DFT results

compound; space group; method; remark; formation enthalpy [eV atom⁻¹]
ordered Zr0.75Ti0.25N; R-3m; optB88-vdW; doubtful: it includes the strain energy of another functional's geometry; -1.95
Hf2WNb2N5; Immm; SevenNet-0 (machine-learned potential); -; -1.07